Calculated properties

Formula; Space group; Functional; Calculated gap between filled and empty bands at the mesh's k-points, which can be wider than the band gap (0 if under 0.1 eV) [eV]
Mn3KF7; Imma, No. 74; r2SCAN; 2.25
Co8GeP5; Cmcm, No. 63; PBE; 0.00